Computed values

Calculations on substitutional La on the Ge site in ordered GeSe0.75S0.25 in P-1 (at the 2i position of the ordered alloy, a site surrounded by 1 S and 2 Se atoms at 2.53 Å on average) with r2SCAN+rVV10 with HSE06 band edges + a hydrogenic model with r2SCAN's band mass (remark: less sure for a partly filled d or f shell; this method missed its lab check) yield a (+/0) donor level above the valence band of 1.44 eV and a (+/0) donor level below the conduction band of 0.01 eV.